{"compound": "HfZrO4 (HZO)", "space_group": "Pc, No. 7", "system": "gallium–vacancy defect pair (Ga_Hf–V_O), 2Hf+1Zr-coordinated O site (mean 2.11 Å), net spin polarization 1 μB in the 0 charge state and 0 μB in the -1 charge state", "method": "HSE06 hybrid DFT", "remark": "one charge is never the lowest (negative U)", "mass-weighted displacement ΔQ between the charge states (0/-1) [amu^½ Å]": 7.06, "largest displacement of an atom between the charge states (0/-1) [Å]": 0.80}
{"compound": "monoclinic ZrO2", "space_group": "P21/c", "system": "Ge on Zr's site next to interstitial O, charge +1, spin 1/2, about C1 symmetry, nucleus: Zr with 8 O at 2.07 to 2.83 Å, 2.21 Å from the atom with the most spin", "method": "DD-PBE0 on HSE06 geometries", "remark": "the isotropic part is numerically unsure by about 3 MHz; the isotropic part lacks core polarization", "isotropic ⁹¹Zr hyperfine coupling a [MHz]": -0.82}
{"compound": "reaction Rh(CH2CHCHCH2)(Cp)* + O* → Rh(CH2CHCHCH2)* + cyclo[CH(O)CHCHCHCH]* on Rh(100)", "method": "harmonic transition-state theory on r2SCAN+rVV10//rev-vdW-DF2", "remark": "the same calculation in rev-vdW-DF2 missed its lab check on barriers; an adsorbate's ring lies on the surface, and has nearly left its metal; only an estimate, as no saddle converged", "log10 of the forward rate constant in s⁻¹ (200 °C, per site at unit coverages)": -7.5, "log10 of the forward rate constant in s⁻¹ (300 °C, per site at unit coverages)": -3.9, "log10 of the forward rate constant in s⁻¹ (400 °C, per site at unit coverages)": -1.4}
{"compound": "adsorbate-free GaAs(110)", "system": "neutral Si atom on As's site, A = 1.35 nm² per surface cell", "method": "r2SCAN+rVV10", "mean length of the Si atom's bonds to the host (in the top atomic layer) [Å]": 2.38, "mean length of the Si atom's bonds to the host (in the second atomic layer) [Å]": 2.38, "mean length of the Si atom's bonds to the host (in the third atomic layer) [Å]": 2.38, "mean length of the Si atom's bonds to the host (in the fourth atomic layer) [Å]": 2.37, "mean length of the Si atom's bonds to the host (in the sixth atomic layer) [Å]": 2.37}
{"compound": "H interstitial close to the Ge(001)/GeO2 interface", "system": "z = 0.3 Å into a-GeO2 (z = 0 at interface 2), nearest bonded atoms 1 O at q = +1 and 1 O at q = -1", "method": "HSE06 hybrid DFT", "remark": "one site in one model; includes a wider rearrangement of the stack; the H stays a proton, with its electrons on the stack's own atoms; this method missed its lab check", "transition level above valence band of Ge (+1/-1) [eV]": 0.66, "transition level below conduction band of Ge (+1/-1) [eV]": 0.01, "transition level above valence band of amorphous GeO2 (+1/-1) [eV]": 3.84, "transition level below conduction band of amorphous GeO2 (+1/-1) [eV]": 1.35}
{"compound": "step in which adsorbed cyclo[C(CH2)CCCHCH] gives up H to the Al-terminated ZrAl3(110) surface of the D0_23 phase, leaving cyclo[C(CH)CCCHCH]*", "method": "rev-vdW-DF2", "remark": "this method missed its lab check", "activation barrier from the adsorbed reactant [eV]": 1.34}
{"compound": "InMe3 adsorbed on Ge(111), with one Cl on each top Ge atom", "system": "associative (non-dissociative) adsorption at 0.80 nm⁻²", "method": "rev-vdW-DF2//r2SCAN+rVV10", "remark": "not checked against measurements", "adsorption energy (negative if bound) [eV]": -0.38}
{"compound": "phosphorus substituting for silicon with added hydrogen close to the interface of SiO2 with the (0001) and (000-1) faces of 4H-SiC", "system": "5.8 Å deep in 4H-SiC, interface 1, Si-face (0001) 4H-SiC/SiO2", "method": "HSE06 hybrid DFT", "remark": "one site in one model; the passivant doesn't stay bonded at the defect; not checked against measurements", "binding energy (positive if bound) relative to interstitial H 7.0 Å into the 4H-SiC (Fermi level at the VBM of 4H-SiC) [eV]": -0.40, "binding energy (positive if bound) relative to interstitial H 7.0 Å into the 4H-SiC (Fermi level at mid-gap of 4H-SiC) [eV]": -0.02, "binding energy (positive if bound) relative to interstitial H 7.0 Å into the 4H-SiC (Fermi level at the CBM of 4H-SiC) [eV]": 0.44}
{"compound": "ZnF2 (110)", "system": "ligand transfer F* + SiBr4 → Br* + SiFBr3, which hands Br to a top Zn atom (originally bonded to 5 F), surface area of 1.65 nm² per cell", "method": "r2SCAN+rVV10", "remark": "not checked against measurements", "energy of the most strongly bound state found (relative to the separated reactants) [eV]": -1.86, "reaction energy (from the most strongly bound state found to the separated products) [eV]": 0.90}
{"compound": "isolated platinum adatom on the (111) surface of copper subjected to 1.5% tensile biaxial strain", "method": "r2SCAN+rVV10", "remark": "not checked against measurements", "hopping diffusion barrier in the easiest direction [eV]": 0.060}
{"compound": "isolated Sn adatom on Ag(111) at an A step (square microfacet)", "method": "transition-state theory on r2SCAN+rVV10", "remark": "this method missed its lab check on barriers", "rate per path of descending the step by a hop (25 °C) [s⁻¹]": 2800, "rate per path of descending the step by a hop (100 °C) [s⁻¹]": 160000, "rate per path of descending the step by a hop (250 °C) [s⁻¹]": 1.5e+07, "rate per path of descending the step by a hop (400 °C) [s⁻¹]": 1.8e+08}
{"compound": "N vacancy with added OH near the interface of Al2O3 on GaN(0001)", "system": "depth 1.5 Å in the GaN, Ga-polar (0001) face against Al2O3, interface 1", "method": "HISS", "remark": "one site in one model; the defect moves or rebonds away from this site; includes a wider rearrangement of the stack; the passivant doesn't stay bonded at the defect; not checked against measurements", "passivation reaction energy (negative if exothermic) exchanging atoms with O2 molecules and H2 molecules (Fermi level at mid-gap of GaN) [eV]": -3.28, "passivation reaction energy (negative if exothermic) from H2O, releasing 1/2 H2 (Fermi level at mid-gap of GaN) [eV]": -0.52}
{"compound": "W (tungsten)", "space_group": "Im-3m, No. 229", "system": "random substitution of tungsten by palladium, defect-to-lattice-site ratio 3.0:100", "method": "DFT (PBEsol)", "typical distance from Pd to the nearest Pd [Å]": 5.34, "typical distance from Pd to the nearest W [Å]": 2.74, "typical distance from W to the nearest W [Å]": 2.70}
{"compound": "vacant N site near the boundary between HfO2 and GaN(0001)", "system": "1.5 Å into GaN from interface 1, Ga-polarity (0001) face of GaN touching HfO2, 4 bonds to Ga", "method": "r2SCAN meta-GGA", "remark": "one site in one model; a metastable level in HSE06; the defect moves or rebonds away from this site; includes a wider rearrangement of the stack; not converged with the cell's size; the same calculation in HSE06 missed its lab check", "transition level above valence band of GaN (+3/+2) [eV]": 1.20}
{"compound": "SiO2 on (110)-oriented Si", "system": "Si atom (bonded to 1 O at 1.62 Å and 3 Si at 2.33 to 2.34 Å; bonded to the added O; 9.0 Å into the Si from the interface) at interstitial O (charge 0; 7.9 Å into the Si from the interface) in a stack", "method": "HSE06 ΔSCF", "remark": "atoms' shifts narrowly missed their lab check; one small model of the interface; the frozen core made Si's shifts 12% too large in test molecules", "core-level Si 2p binding-energy shift (relative to the same atom without the defect) [eV]": 0.57}
{"compound": "freestanding Hf0.5Zr0.5O2 membrane with (001) faces and 6 cation layers, derived from the monoclinic P21/c polymorph", "system": "Hf and Zr in alternate planes, 2×1 cell, bare, doped with 1 La for Hf and 1 F for O per 53 Å² cell, dopants in the outermost cation layer at the face with the lower vacuum level before doping", "method": "r2SCAN+rVV10", "remark": "this method missed its lab check", "segregation energy from the film's middle (negative if favorable) [eV per La]": -2.260}